Simulation summary

Calculations on one H2O molecule in bridged organosilica glass (SiCOH) with 25% CH2 and 75% O bridges (simulated as Si32C16O48H32) (bottleneck in one glass cell, saddle-point geometry, ring composition 8 Si + 2 C + 6 O, center-to-nearest-atom distance 1.51 Å in the unperturbed host, shortest contact r(H···O) = 1.78 Å) with r2SCAN+rVV10 (remark: the glass is a bond-switching model) yield an overall charge on the molecule by Bader partitioning of -0.02 e, a maximum bond length in the molecule of 0.970 Å, a largest shift in position of a host atom of 1.21 Å and an E_strain (glass) of 0.32 eV. Calculations on an O atom (bonded to 4 In; 3.02 Å from the defect) at interstitial H (charge -1; as H on metal; nearest metals In at 1.9 Å, In at 2.0 Å, In at 2.8 Å, In at 2.8 Å and In at 3.3 Å) in amorphous In2O3 with HSE06 on r2SCAN geometries (remark: such values missed their lab check; a learned potential made the glass; usually not the lowest form at this charge) yield a C_Q (e²qQ/h) of ¹⁷O of 2.38 MHz. Calculations on the gas-phase ion-pair formation e⁻ + ZrCl2(OMe)2 → ZrCl2(OMe)⁺ + OCH3⁻ + e⁻ with B2GP-PLYP-D3(BJ)//ωB97X-D3(BJ) (remark: not checked against measurements) yield a thermodynamic energy threshold E_thr at 0 K of 10.63 eV. Calculations on a Zn-for-Ga substitution (Zn_Ga) in wurtzite GaN [P63mc, hexagonal] (charge 0, spin 1/2, about Cs symmetry, nucleus: Ga with 4 N at 1.93 to 1.96 Å, 4.62 Å from the atom with the most spin, mean of 2 alike) with PBEsol on HSE06 geometries (remark: the isotropic part lacks core polarization) yield an isotropic hf interaction constant a of ⁶⁹Ga of -12.2 MHz and a b(⁶⁹Ga) (axial hf term, A∥ = a + 2b) of 0.91 MHz. With r2SCAN+rVV10, we obtain for the band of the Al-O stretch of OH bonded to Al (mixed with the motion of the slab's own bonds; 8 modes per cell) on AlN(0001), with OH on three in four of the top Al atoms and H2O on the rest (1.0 nm² cell) (remark: not checked against measurements; the slab has an unscreened polarization field; noisy force constants) a surface-normal component of the infrared intensity per cell of 7.4 km/mol. With r2SCAN+rVV10, we obtain for O-deficient, Be-doped monoclinic ZrO2 (P21/c), 3.12% of cation sites holding Be and 1.56% of O sites empty for charge neutrality (lattice-matched to the polar phase's (111) plane under +2% biaxial strain, own minimum-energy orientation, cation disorder from a single Zr31BeO63 SQS) an effective number of nearest neighbors of Be of 3.0, an average bond length of Be of 1.562 Å, an effective number of nearest neighbors of Zr of 6.6, an average bond length of Zr of 2.140 Å, an effective number of nearest neighbors of O of 3.2 and an average bond length of O of 2.108 Å. Calculations on octafluorocyclobutane adsorbed on bare C54-TiSi2(001) (not dissociated, surface concentration 0.64E14 cm-2) with r2SCAN+rVV10 (remark: the thin slab distorts; the surface is metastable, as it has a lower form; at best metastable, as a reacted form is lower in r2SCAN+rVV10) yield an E_def,surf of 0.01 eV, a ΔE_def of the adsorbate of 0.02 eV, an adsorbate-surface interaction energy E_int at the adsorbed geometry of -0.51 eV and a nonlocal dispersion contribution to the adsorption energy of -0.29 eV. With rev-vdW-DF2, we obtain for decomposition of adsorbed CH2NH2 to adsorbed CH2 and adsorbed NH2 on the Cu(111) surface a TS C···N distance (bond cleavage) of 2.12 Å, an abs(ν_imag) at the TS, rigid slab of 386 cm⁻¹, a total net Bader charge of the adsorbed species in the TS geometry of -0.50 e and a ZPVE correction to the forward barrier height of -0.13 eV. With ωB97M-V//r2SCAN+rVV10, we obtain for the reaction PH2* → PH* + H* (decomposition of an adsorbed fragment; the group's H moves to a surface C atom that is bonded to its site) at two bonded surface atoms (Si-PH2 and bare C) on otherwise H-covered 4H-SiC(11-20) (1.07 nm² cell) (remark: r2SCAN+rVV10 missed its lab check on barriers) a reaction barrier of 1.12 eV and a reverse activation barrier E_a(rev) of 2.05 eV. With r2SCAN+rVV10, we obtain for wurtzite ZnO containing 25 at.% beryllium relative to total cations (zero stress, single Zn36Be12O48 SQS, monodomain state) (remark: this method missed its lab check) a piezoelectric coefficient d31 of -4.1 pm/V and a piezoelectric coefficient d15 of -8.7 pm/V. Calculations on a C-for-O substitution (C_O) in ordered Hf0.5Zr0.5O2 [Pc, monoclinic] (polar orthorhombic phase, Hf and Zr in alternate (001) planes, charge +2, at a 4-fold site of O, C1 symmetry, local vibrational mode: the highest of 2, mainly a stretch of O-C) with r²SCAN (remark: its lab check passed, but had no case like this) yield a harmonic vibrational frequency of 871 cm⁻¹, an ω_harm (¹²C → ¹³C at the defect's C) of 853 cm⁻¹ and a harmonic wavenumber after ¹⁶O → ¹⁸O isotopic substitution of one oxygen atom 1.47 Å from the defect's carbon of 855 cm⁻¹. Calculations on P21/c Hf0.5Zr0.5O2 with 6.25% of the cations replaced by Si (cell and ions relaxed to zero stress, single Hf15Zr15Si2O64 SQS cell) with r2SCAN+rVV10 (remark: not checked against measurements) yield an energy referenced to the polar Pca21 structure of -35.8 meV per formula unit.